[r2SCAN] amorphous In-Ga-Zn-O (In:Ga:Zn = 2:1:3), Zn atom (bonded to 4 O; 2.14 Å from the defect) at an O vacancy holding one H (charge +1; as H on metal; the missing O was bonded to 1 Ga and 2 Zn; nearest metals Ga at 1.8 Å, Zn at 1.9 Å, Zn at 2.1 Å, Zn at 2.9 Å and Ga at 3.3 Å) (remark: such values missed their lab check; a learned potential made the glass): nuclear quadrupole coupling constant C_Q of ⁶⁷Zn = 16.7 MHz, η (EFG) = 0.15
[r²SCAN+rVV10] β-Si3N4(0001) with 6.0 NH2 and 6.0 NH per nm², band of the wag of NH2 bonded to Hf and Si (the 3rd highest in wavenumber of 3 such; one mode per cell) at the reacting site before the step N-H* + N-HfCl3* → (N)2HfCl2* + HCl (earlier: HfCl4 binds at N-H and loses Cl as HCl), 1.5 nm² cell (remark: less sure, as it couples to atoms that were held): weight of the assigned motion in the band = 78 %
[HSE06 on r²SCAN geometries] non-crystalline In₂O₃, In atom (bonded to 6 O; 3.62 Å from the defect) at interstitial H (charge -1; as a hydroxyl; nearest metals In at 2.6 Å, In at 2.7 Å, In at 2.7 Å, In at 2.7 Å and In at 2.9 Å) (remark: such values missed their lab check, which had only other elements; a learned potential made the glass; it may ionize in a larger cell; metals trap two of the electrons, and in HSE06 such forms are almost never as stable as charge +1): C_Q(¹¹⁵In) = -336 MHz
[rev-vdW-DF2//r²SCAN+rVV10] EtSH adsorbed on bare monoclinic ZrO2(001), coverage 0.93 per nm², intact (remark: not checked against measurements; the surface is metastable, as it has a lower form; at best metastable, as a reacted form is lower in r2SCAN+rVV10): adsorption energy (negative if bound) = -1.04 eV
[HSE06 on r²SCAN geometries] BP (F-43m) with a substitutional silicon concentration of 2.7×10²¹ cm⁻³ (6.25% of the phosphorus sublattice), periodic array of neutral dopants, at the undoped r2SCAN lattice, no spin-orbit coupling (remark: not checked against measurements): rigid-band Fermi energy measured downward from the valence band edge of the dopant-free host at matched hole density = 0.554 eV, Fermi-level DOS of the undoped crystal in the rigid-band approximation (RBA) at the same hole density p = 7.7e+21 per eV per cm³
[G0W0@ωB97X-D3(BJ)//ωB97X-D3(BJ)] gaseous Ga(hfac), name: (hexafluoroacetylacetonato)gallium (remark: not checked against measurements): BE of occupied level 20 (levels counted from the highest, degeneracies grouped) = 24.0 eV, BE of occupied level 21 (levels counted from the highest, degeneracies grouped) = 24.9 eV, BE of occupied level 22 (levels counted from the highest, degeneracies grouped) = 25.9 eV, BE of occupied level 23 (levels counted from the highest, degeneracies grouped) = 26.5 eV, BE of occupied level 24 (levels counted from the highest, degeneracies grouped) = 26.6 eV, BE of occupied level 25 (levels counted from the highest, degeneracies grouped) = 32.9 eV
[LAK on r²SCAN geometries] non-crystalline InGaZnO₄ formed by cooling at 3 kelvin per picosecond, Ga atom (neighbours O at 1.80, 1.82 and 1.83 Å; nearest metal Ga at 2.59 Å; 1.74 Å from the defect) at an O vacancy holding one H (charge 0; as H on metal; the missing O was bonded to 3 Ga; nearest metals Ga at 1.7 Å, Ga at 1.9 Å, Ga at 2.2 Å, Ga at 3.0 Å and Zn at 3.4 Å) (remark: a learned potential made the glass; this form is never the stable one in HSE06): s-like net spin within the atom's PAW radius = 0.031 electrons, p-electron spin moment of the atom within its PAW sphere = 0.069 electrons, d-projected spin population within the atomic PAW sphere = 0.020 electrons
[CCSD(T)//ωB97X-D3(BJ)] the gas-phase dissociation SiF3(NHtBu) → SiF3 + NHtBu (remark: not checked against measurements): bond dissociation energy at 0 K = 4.92 eV
[r²SCAN+rVV10 on rev-vdW-DF2 geometries] bare rutile GeO2(110), ordered monolayer of the phosphonic acid C8H19O3P (R-PO(OH)2 → RPO3H* + H*, R = octyl, H* on a surface anion), 4.2 molecules per nm², 3 per cell (remark: this kind of calculation missed its lab check; sensitive to the slab's thickness; such changes were mostly too negative; not every molecule is bonded to the surface; a proton has passed between the heads, so the equation gives their average form): work function change upon coating (vacuum level shift, no band bending) = -2.46 eV
[r2SCAN] amorphous In-Ga-Zn-O (In:Ga:Zn = 1:4:1), O atom (bonded to 1 In and 2 Ga; 3.05 Å from the defect) at interstitial H (charge -1; as H on metal; nearest metals In at 1.8 Å, In at 3.0 Å, Ga at 3.1 Å, Ga at 3.2 Å and Ga at 3.2 Å) (remark: not checked against measurements; a learned potential made the glass; usually not the lowest form at this charge; includes a lasting rearrangement of the glass; without the cell's charged background, about 0.2 eV higher per unit of positive charge; with the core hole its sign may differ): initial-state O 1s binding energy relative to the average for oxygen in the defect-free film = 0.07 eV, initial-state O 1s core-level binding energy shift relative to the same atom in the defect-free structure = 0.13 eV
[ωB97X-D3(BJ)] gaseous Y(iPr)Cl2, name: dichloro(isopropyl)yttrium: q_Hirshfeld(Y) = 0.74 e, total Hirshfeld charge of the CH(CH₃)₂ moiety = -0.09 e, charge on each chlorine atom by Hirshfeld partitioning = -0.33 e
[HSE06 on r²SCAN geometries] indium gallium oxide (amorphous, 1 In per 5 Ga), O atom (bonded to 1 In and 2 Ga; 2.69 Å from the defect) at an O vacancy with one H 3.0 Å away (charge -1; as H on metal; the missing O was bonded to 3 Ga; the metals nearest to the vacant site are Ga at 1.4 Å, Ga at 1.7 Å, Ga at 2.2 Å, Ga at 3.5 Å and Ga at 3.5 Å) (remark: such values missed their lab check; a learned potential made the glass; metals trap two of the electrons, and in HSE06 such forms are almost never as stable as charge +1; includes a lasting rearrangement of the glass): C_Q(¹⁷O) = 6.22 MHz
[r²SCAN+rVV10] one V atom on free-standing monolayer 1H-WS2 with two neighbouring empty S columns (remark: this method missed its lab check): energy at the penetration transition state, referenced to the free atom = -2.15 eV, energy at the through-sheet saddle point with respect to bulk vanadium = 2.76 eV, energy of the penetration transition state referenced to the adatom on the pristine sheet = -0.21 eV
[r2SCAN] Mn on the Ti sublattice at the (113) twin in C54 TiSi₂, 2.79 solute atoms per nm², with a the shortest axis and c the longest: closest Mn-Si approach = 2.30 angstrom, Bader charge q_B of the Mn impurity = -0.01 e, extra boundary-normal displacement of the grains compared with the clean boundary (positive = expansion) = -0.05 angstrom
[rev-vdW-DF2] single Pd adatom on the adsorbate-free Ti-terminated TiN(111) face (remark: the program warned about an electronic state): shortest interatomic distance to Ti at the equilibrium adsorption site (lowest in energy) = 2.55 angstrom, adatom z coordinate at its ground-state site, with the clean surface's topmost atom at z = 0 = 1.92 angstrom, net Bader charge at the lowest-energy adsorption site = -0.97 e, adatom local spin magnetic moment, magnitude, by Hirshfeld analysis at the energetically most favourable site = 0.07 μB
[BEEF-vdW on rev-vdW-DF2 geometries] clean ruthenium (0001) surface, ordered monolayer of the phosphonic acid C6H6F9O3P (R-PO(OH)2 → RPO3H* + ½ H2, R = 1H,1H,2H,2H-perfluorohexyl) (remark: not checked against measurements; a small difference, which magnifies errors): ΔE_rxn per additional molecule for a coverage change from 2.27 to 2.65 nm⁻² (exothermic if negative) = -2.6 eV, ΔE_rxn per additional molecule for a coverage change from 2.65 to 3.17 nm⁻² (exothermic if negative) = -2.9 eV